Calculated properties

| Crystal | Space group | Theory | Remark | Result |
|---|---|---|---|---|
| ZnSeO3 | Pnma | r2SCAN + spin-orbit coupling | - | energy separation of the spin-split valence bands 0.00 meV; α (VB spin splitting) 0.00 eV Å; conduction-band spin splitting Δ_c 0.00 meV; spin-splitting parameter α of the conduction band 0.00 eV Å |
| TlBa3RhO6 | R-3c | r2SCAN meta-GGA | - | valence-band hole effective mass within the ab plane 9.7 m₀; hole effective mass along the c axis 1.5 m₀ |
| LaInAl | Immm | r2SCAN meta-GGA | - | plasma frequency 3.47 eV; v_F,rms 5.09 ×10⁵ m/s; ρ_0 × λ 22.0 ×10⁻¹⁶ Ω m²; ħω_p,min 2.69 eV; ω_p,max 3.90 eV; ρλ along the most favorable axis 18.8 ×10⁻¹⁶ Ω m² |
| La6SiSb2S3 | C2/m | r2SCAN+rVV10 | - | (ρλ)_max (worst transport axis) 30.1 ×10⁻¹⁶ Ω m² |
| Sc5Zr5Sb6 | Amm2 | r2SCAN meta-GGA | - | nearest-neighbour Sc–Sb distance 2.86 Å; nearest-neighbour Zr–Sb distance 2.89 Å; minimum Zr–Zr interatomic distance 2.91 Å |
| CuZnRuO4 | Imma | r2SCAN meta-GGA | - | average volume per atom 10.9 A^3/atom |
| NbP2Se6 | P1 | r2SCAN+rVV10 | - | formation energy relative to the convex hull 41 meV atom⁻¹; cohesive energy 3.70 eV per atom; ρ 4.52 g/cc |
| Y6AlS4 | Cmcm | r2SCAN meta-GGA | - | real relative permittivity (n² − k²) at 633 nm -5.6; dielectric loss factor ε″ at 633 nm wavelength 11 |
| Ce2YRu2 | C2/c | r2SCAN meta-GGA | - | mean Bader charge on cerium atoms 0.73 e; mean Bader charge on yttrium atoms 1.52 e; mean Bader charge on ruthenium atoms -1.49 e |
| Ba2Y2Bi2S | I4/mmm | r2SCAN+rVV10 | metallic, and in good metals electrons carry most of the heat | B/G 1.97; P-wave velocity V_P 3.49 km/s; transverse speed of sound 1.92 km/s; average elastic wave velocity v_m 2.14 km/s; characteristic Debye temperature Θ 196 K; κ_ph,min 0.39 W/mK |
| TiIr2Cu | P4/mmm | r2SCAN meta-GGA | - | average Bader volume of Ti 8.5 Å³; average Bader volume of Ir 17.8 Å³; average Bader volume of Cu 10.6 Å³ |
| Hf4C3 | R-3m | r2SCAN meta-GGA | - | reflectivity at 450 nm 45 %; reflectivity at 550 nm 44 %; reflectivity at 633 nm 44 %; reflectivity at 650 nm 44 % |
| Mn3As | I4mm | r2SCAN meta-GGA | - | average Bader volume of Mn 12.5 Å³; average Bader volume of As 19.5 Å³ |
| SrMg3TiN4 | I4_1/a | r2SCAN meta-GGA | - | average volume per atom 13.4 A^3/atom |
| Ca2Zn16Al | R3m | r2SCAN meta-GGA | - | rigidity modulus 52.4 GPa; Young's modulus E 129 GPa; transverse contraction ratio 0.23; ρ 6.35 g/cc; bulk modulus −V(∂P/∂V) 80.2 GPa; Ranganathan–Ostoja-Starzewski anisotropy index 0.05 |
| Sc5Ru4Pt | P4/mmm | r2SCAN meta-GGA | - | ε_2^inter(3 eV) 13; ε_2^inter(5 eV) 12 |